First-principles data

When BeF4KLi (space group P6_3, No. 173) is calculated with r²SCAN+rVV10, the enthalpy of formation is -3.35 eV atom⁻¹. We ran GGA-PBE on Cl2OTa (space group C2/m, No. 12) and found that its enthalpy of formation is -1.89 eV atom⁻¹. As measured, Cl2OTa (phase not stated) has a formation enthalpy of -188 kcal/mol, or -2.038 eV/atom (298 K). When Rb2SnTe4Zn (space group Fddd, No. 70) is calculated with r²SCAN+rVV10, the enthalpy of formation is -0.70 eV atom⁻¹. We ran r²SCAN+U on pyrochlore F6Hg2Ni2O and found that its enthalpy of formation is -1.84 eV atom⁻¹. We ran r²SCAN on RbAg(CN)2 (space group I4/mcm) and found that its enthalpy of formation is 0.05 eV atom⁻¹. We ran r²SCAN+D4 on F7PaXe (space group P1, No. 1) and found that its enthalpy of formation is -2.85 eV atom⁻¹. We ran r²SCAN on C2EuN2S2 (space group C2/c, No. 15) and found that its enthalpy of formation is -0.54 eV atom⁻¹. When As4Fe5Mn3 (space group P4mm, No. 99) is calculated with r²SCAN, the enthalpy of formation is -0.23 eV atom⁻¹. When CaH4Y2 (space group R-3m, No. 166) is calculated with r²SCAN, the enthalpy of formation is -0.57 eV atom⁻¹. When NbO4Rh (space group P2_1, No. 4) is calculated with r²SCAN, the enthalpy of formation is -2.06 eV atom⁻¹. We ran r²SCAN+U on Sr7V2O10 (space group I4/mmm) and found that its enthalpy of formation is -2.90 eV atom⁻¹. When BaFe2O4 (space group F-43m, No. 216) is calculated with r²SCAN+U, the enthalpy of formation is -1.87 eV atom⁻¹. We ran GGA-PBE on KNa2BO3 (space group Pmmn) and found that its enthalpy of formation is -1.96 eV atom⁻¹. When La3(CN2)4I (space group P21/m) is calculated with r²SCAN+rVV10, the enthalpy of formation is -1.02 eV atom⁻¹. When BaSiAs2 (space group I-42d) is calculated with r²SCAN+rVV10, the enthalpy of formation is -0.80 eV atom⁻¹. We ran r²SCAN on Al4Ce (space group I4/mmm, No. 139) and found that its enthalpy of formation is -0.34 eV atom⁻¹. In the lab, Al4Ce (phase not stated) shows a formation enthalpy of -175.73 kJ/mol, or -0.36426 eV/atom (298 K). When EuAsO4 (space group I41/amd) is calculated with GGA-PBE, the enthalpy of formation is -2.06 eV atom⁻¹. We ran r²SCAN on Co2IrPd2 (space group P63/mmc) and found that its enthalpy of formation is 0.01 eV atom⁻¹. We ran r²SCAN on CuEu2Pd6 (space group Fm-3m, No. 225) and found that its enthalpy of formation is -0.48 eV atom⁻¹. When BaCuN (space group C2/c) is calculated with r²SCAN, the enthalpy of formation is -0.49 eV atom⁻¹. We ran r²SCAN on CaZnSiO4·H2O (space group Cc) and found that its enthalpy of formation is -2.29 eV atom⁻¹. We ran GGA-PBE on WIr (space group P4/mmm) and found that its enthalpy of formation is -0.29 eV atom⁻¹. We ran r²SCAN on Ni2BeGe (space group Fm-3m) and found that its enthalpy of formation is -0.28 eV atom⁻¹. When Cl5H5O2P2 (space group P1, No. 1) is calculated with r²SCAN+D3, the enthalpy of formation is -0.86 eV atom⁻¹.